ScZnRhO$_{4}$ (Imma), (100) plane strained biaxially by -0.75%; evGW0@r²SCAN; calculated min. direct gap 2.535 eV
Mg$_{2}$Si$_{2}$P$_{3}$As (C2); HSE06; calculated min. direct gap 1.952 eV; directionally averaged hole effective mass (harmonic mean) 0.333 m_0
CdAl2SeTe3 (P1), -1.5% uniaxial strain along [010]; LDA; calculated min. direct gap 1.547 eV
RbK₂TlBr₄ (P2/m, #10); HSE06; calculated min. direct gap 4.713 eV